* amorphous Si₃N₄ with one added Bi atom, q = 0, average of the lowest-energy sites of the cells: DFT (r2SCAN) (remark: a learned potential made the glass; the guest binds to a flaw of the glass in some cells; charge or spin leaves the guest in some cells) Bader charge of Bi 0.88 e, total spin magnetic moment 1 Bohr magnetons